Computed values

At the DFT-PBEsol level, Pb2SSe (P4/mmm) shows an energy relative to the R-3m order of 9.568 meV/atom.